| Crystal | Symmetry | Case | Theory | Result | experiment |
|---|---|---|---|---|---|
| BC8N | Pm | - | r2SCAN+rVV10 | net magnetic moment 0.00 μB/atom | - |
| Li₃NbS₄ | No. 215 | - | r2SCAN+rVV10 | formation energy -1.26 eV/atom | - |
| TbAu2Pb5 | P4/nmm | - | DFT (r2SCAN) | formation energy -0.34 eV/atom | - |
| KLa₂I₅ | No. 140 | - | HSE06+D3 | theoretical least direct gap 0.77 eV; density 5.65 g/cm³ | - |
| RbNiO₂ | No. 122 | - | r2SCAN+rVV10 | net magnetic moment 0.00 μB/atom | - |
| Cu₂Te₃ | No. 71 | - | r2SCAN+rVV10 | theoretical band gap 0.00 eV | - |
| KCuTe2 | I-4m2 | - | r2SCAN+rVV10 | formation energy -0.50 eV/atom | - |
| Ca₂V₃O₈ | No. 12 | - | r2SCAN+U fit to orders, Monte Carlo | Curie temperature by the fit to orders 37 K | - |
| La₉Ni₂As₈ | No. 166 | - | DFT (r2SCAN) | density 6.14 g/cm³; energy above competing phases 30 meV/atom; cohesive energy 5.12 eV/atom; states at Fermi level 0.17 per eV per atom | - |
| CsZnAsS4 | I-4 | - | r2SCAN+rVV10 | density 3.42 g/cm³; cohesive energy 3.24 eV/atom | - |
| RbAgBi2Se4 | R-3m | - | r2SCAN+rVV10 | density 6.90 g/cm³; energy above competing phases 9 meV/atom; cohesive energy 3.11 eV/atom | - |
| Fe₅Co₇Si₈ | No. 6 | - | DFT (r2SCAN) | net magnetic moment 0.75 μB/atom | - |
| LiMgMn₃N₃ | No. 11 | - | DFT (r2SCAN) | density 4.12 g/cm³; cohesive energy 3.93 eV/atom; states at Fermi level 0.015 per eV per atom | - |
| Ba2CoRhN2 | P-3m1 | - | r2SCAN+rVV10 | volume 24.5 Å³/atom | - |
| lithium iron(III) oxide | No. 12 | - | r2SCAN+U | largest atomic moment 3.96 μB; magnetisation 0.00 T; lead of parallel spins over the best other order -117 meV per magnetic atom | LiFeO2 (tetragonal, I41/amd): ordered moment = 4.5 μB (for Fe, 77 K) |
| Mn₅Te₈ | No. 164 | - | DFT (r2SCAN) | theoretical band gap 0.00 eV | - |
| Ag5Fe3Al2S10 | Pm | - | DFT (r2SCAN) | lead of parallel spins over the best other order -407 meV per magnetic atom | - |
| Li7BiO6 | R3 | - | hybrid DFT (HSE06) | theoretical band gap 3.78 eV | - |
| GdYAu | No. 62 | - | DFT (r2SCAN) | volume 26.8 Å³/atom | - |
| CaCd(OH)₄ | No. 6 | - | r2SCAN+rVV10 | net magnetic moment 0.00 μB/atom | - |
| SrEuP₂O₆ | No. 156 | - | DFT (r2SCAN) | density 4.72 g/cm³; energy above competing phases 183 meV/atom; cohesive energy 5.55 eV/atom | - |
| VMnAs2 | P-3m1 | - | r2SCAN+rVV10 | density 6.48 g/cm³; energy above competing phases 24 meV/atom; cohesive energy 4.17 eV/atom; states at Fermi level 0.33 per eV per atom | - |
| V₂RuOs | No. 225 | non-spin-polarized | DFT (r2SCAN) | density 12.15 g/cm³; cohesive energy 6.24 eV/atom; states at Fermi level 1.38 per eV per atom | - |
| LiCrN₂ | No. 122 | - | DFT (r2SCAN) | density 3.31 g/cm³; energy above competing phases 128 meV/atom; cohesive energy 4.26 eV/atom | - |